Computed values

| formula | theory | radius of the largest interstitial hole, to the nearest nucleus [Å] |
|---|---|---|
| the asymmetric 22.6° grain boundary (13 -11 3)/(7 13 -9) (Σ13) in bcc Mo | DFT-r2SCAN | 2.13 |